First-principles data

crystal, symmetry, case, functional, remark, effective mass of electrons [m_0], experiment
Ge2Si3, Cm, -, GLLB-SC, -, 0.24, -
aluminium vanadate, #119, "(100)-plane biaxial strain: +1%, cell clamped out of plane", DFT-PBE, doubtful, 0.45, -
PbO, -, sheet, WC, -, 0.38, -
Li5AgCl6, #12, -, DFT-PBE, -, 0.56, -
InGaO3, #8, -, mBJ, -, 0.33, -
SnSi2O6, #5, "(001)-plane biaxial strain: -2.4%, cell clamped out of plane", vdW-DF-cx, -, 0.56, -
ZrSn3S8, #166, -, GLLB-SC, -, 0.48, -
HfZr2SiO8, #115, -, DFT-PBEsol, -, 0.40, -
calcium phosphide, #164, "[11-20] axis strained by +2%, remaining dimensions unchanged", DFT (LDA), -, 0.60, -
Lu3NbO7, #63, cell parameters taken from La3NbO7, DFT-PBE, doubtful, 1.02, -
Mg2SnGeN4, #7, -, GLLB-SC, -, 0.25, -
Ge2Ga2O5, #164, external pressure of 0.5 GPa, DFT (LDA), -, 0.96, -
LiInSeTe, #24, +1.5% (001) biaxial strain, AM05, -, 0.21, -
GaAl3Sb4, Cc, -, DFT (r2SCAN), doubtful, 0.11, -
Sc4GeO8, C2/m, -, DFT-PBEsol, -, 0.82, -
WCr3O12, #6, -, rev-vdW-DF2, -, 1.72, -
BAl5N5P, #156, uniaxial strain ε = +1.6% along [0001], DFT (LDA), doubtful, 0.66, -
ZnSiO3, C2/m, "+3% uniaxial strain along [010], other dimensions held", DFT (LDA), -, 0.33, -
TlI-type thallium(I) bromide, -, -, DFT (r2SCAN), doubtful, 0.29, "TlBr (cubic, Pm-3m): electron mass 0.5 m_e (polaron)"
W2MoO9, #164, -, DFT-PBE, doubtful, 0.23, -
Bi2Te2Se, -, 2D sheet, DFT-PBE, -, 0.10, -
BaSnHf2O6, Pmm2, +0.8% biaxial strain in the (001) plane, GLLB-SC, -, 0.85, -
SrSn2O3, #11, -, DFT-PBEsol, -, 0.61, -
beta-indium monoselenide, -, -, PBE+D3, doubtful: the gap is so narrow that the bands may be inverted, 0.06, InSe (phase not stated): electron mass 0.143 m_e